With HSE06 hybrid DFT, we obtain for a regular Si-Si bond near the interface of SiO2 on Si(001) under 1.5% biaxial tension (1.5 Å into the Si from interface 1, at a site bonded to 1 O + 3 Si) (remark: one site in one model; shallow levels aren't counted) a defect charge stable across the Si bandgap of 0.00 e.